Computed values

Compound & Symmetry & Case & Method & E_rel (reference: R-3 ordering, 40% unlike pairs) [meV per atom] \\
\hline
rhombohedral CaIn2GeO6 & R3 & R3 order with 80% unlike pairs & r2SCAN meta-GGA & -31.34 \\